DFT results

bixbyite In$_{2}$O$_{3}$ in Ia$\bar{3}$, Mg at the In position ($\mathrm{Mg_{In}}$), charge 0, spin 1/2, on the In site with 6 O at a mean 2.19 Å, about C2 symmetry, nucleus: In with 5 O at 2.12 to 2.21 Å, 2.51 Å from the atom with the most spin, mean of 2 alike | PBEsol on HSE06 geometries (remark: a lower, rearranged state exists; the isotropic part lacks core polarization) | isotropic hyperfine coupling constant a$_{iso}$ for ¹¹⁵In -95.4 MHz | ¹¹⁵In dipolar hyperfine coupling T (A∥ = A$_{iso}$ + 2T) 2.72 MHz